With HSE06, we obtain for a regular As-As bond with added 2 H near the interface of Al2O3 on As-terminated In0.5Ga0.5As(001) (1.2 Å beneath the top (001) surface of In0.5Ga0.5As, As-terminated, in contact with Al2O3, interface 1) (remark: one site in one model; shallow levels aren't counted; includes a wider rearrangement of the stack) a stable charge state q at EF = EV (In0.5Ga0.5As) of 2 e and an equilibrium charge state with EF at the conduction band edge of In0.5Ga0.5As of 0.00 e.